{"compound": "TaWMo2N4", "space_group": "C2", "system": "neutral W-on-Mo antisite (site 1 of 2), 24-atom cell, from the pure elements", "method": "PET-OMat-S (machine-learned potential)", "E_f [eV]": 0.38}
{"compound": "NaAcFeH₆", "space_group": "P3m1", "system": "Hᵢ (q = 0) defect, supercell size: 27 atoms, reference: pure elements", "method": "rSCAN", "remark": "doubtful: it includes the strain energy of another functional's geometry", "E_f [eV]": 0.91}